Simulation summary

- YGaAl2N4 (C2/m), (010) surface, 7.7 Å film: PET-OMat-S (machine-learned potential) surface energy 1.95 J/m²
- Al1 Ga2 Li3 S6 (C2/m): WC volume 16.3 Å³ per atom
- TaV3 (Fm-3m): PBEsol volume 14.2 Å³ per atom
- IrNiSi2 (Pmn21): PBE formation energy -0.62 eV per atom
- ordered Ge0.5SiSn0.5C (010) surface (Cm), t_film = 6.9 Å: PBEsol ionization potential 4.82 eV
- CdHgPCl (R3m), sheet, 1 layer: r²SCAN+D3(BJ) (remark: doubtful: the k-mesh, or the interpolation on it, may be too coarse) work function 4.07 eV
- Ge1 Si5 W3 (010) surface (Fmm2), t_film = 20.7 Å: r²SCAN work function 4.25 eV
- Nb1 S4 Sn1 (P3m1), substitutional indium on the niobium site (In(Nb)), 1 in every 4 substituted: rev-vdW-DF2 lattice constant a 3.605 Å, lattice constant c 11.70 Å, mean distance from the doped site to its 6 nearest neighbours 2.623 Å, change in volume per atom 3.448 %